DFT results

Na<sub>3</sub>LuCl<sub>6</sub> (space group R3) by PBEsol+SOC → hole effective mass m<sub>h</sub>* harmonically averaged over directions 1.400 m_e
CrPt<sub>5</sub>P (space group P4/mmm) by r²SCAN → D(E) averaged from about 0.2 eV below to about 0.2 eV above E<sub>F</sub> 0.679 states/eV per atom, spin polarisation in the vicinity of the Fermi level 74.59 %, largest local magnetic moment (spin contribution) 3.123 μ_B
NbZrW<sub>2</sub>C<sub>4</sub> (space group P2/m) by r2SCAN+SOC → D(E) averaged from about 0.2 eV below to about 0.2 eV above E<sub>F</sub> 0.338 states/eV per atom
MgCdZnSe3 (space group P63mc) by GW (G₀W₀@HSE06) → calculated energy gap 2.61 eV
LuCoPb (space group P6<sub>3</sub>/mmc) by PBEsol → D(E) averaged from about 0.2 eV below to about 0.2 eV above E<sub>F</sub> 0.637 states/eV per atom
Ba<sub>2</sub>ScVO<sub>6</sub> (space group Fm-3m) by r²SCAN → net spin moment 0.00 Bohr magnetons per atom
Zr<sub>4</sub>HfCrN<sub>6</sub> (space group C2/m) by WC → net spin moment 0.13 Bohr magnetons per atom
Mn2Rh3P (space group P-3m1) by PBEsol → density ρ 9.505 g/cm^3, average nearest-neighbour interatomic distance 2.543 Å, lattice parameter along the a axis 4.185 Å, c-axis length 5.179 Å, average distance from the P site to its 8 nearest neighbors 2.551 Å
C<sub>12</sub>H<sub>8</sub>N<sub>2</sub>O<sub>4</sub> (space group P-1) by r2SCAN+D3(BJ)-ATM → calculated energy gap 2.56 eV
KHgBr3 (space group Pm-3m), on the lattice of TlHgBr3 by LDA (VWN) → calculated energy gap 0.00 eV
YPt<sub>2</sub>Ge<sub>2</sub> (space group P4/nmm), at 12 GPa by HSE06 → calculated energy gap 0.00 eV
Lu<sub>3</sub>InC (space group Pm-3m), (110) plane strained biaxially by -0.8% by r²SCAN → density ρ 10.12 g/cm^3, average nearest-neighbour interatomic distance 2.565 Å, smallest first-neighbour distance of lutetium 2.364 Å, longest Lu–neighbour distance in the first coordination sphere 2.378 Å, lattice strain Δd/d<sub>0</sub> of the (110) planes 0.330 %
Ni<sub>3</sub>Cu<sub>2</sub>Ga (space group Cmmm), +2% [001] uniaxial strain by MS0 → calculated energy gap 0.00 eV
Ir4Sb4TeS3 (space group R3) by PBEsol → RI at 193 nm 1.708, extinction coefficient at 193 nm 2.625, orientationally averaged refractive index in the long-wavelength limit 4.234
Mn<sub>2</sub>Al (space group P-62m) by PBEsol → cell volume per atom 11.9 Å³ per atom
La4Ir3Ge (space group Pmm2), at 4.5 GPa by MACE-MPA-0 (machine-learned potential) → cell volume per atom 23.6 Å³ per atom